NbSe2Br2 (C2/m), +3.6% biaxial strain in the (001) plane, other dimensions held by PBE+D3(BJ) (remark: without LO-TO splitting) → maximum zone-center phonon frequency (no LO-TO splitting) 332 cm⁻¹
TiRuO4 (P-421m), (100) plane strained biaxially by -1% by PBEsol → electronic density of states near the Fermi level (within about 0.4 eV) 0.480 states/eV per atom, strain energy 1.470 meV/atom, half-trace of the in-plane stress tensor (compression negative) -2.149 GPa
ScGaInAlO6 (Cm), under uniaxial strain of -0.8% in the [010] direction by PBEsol → volume 11.8 Å3/atom
ilmenite-type zinc metagermanate, +1% equibiaxial strain in (10-10), other strain components zero by RPBE+D3 → computed energy gap 2.04 eV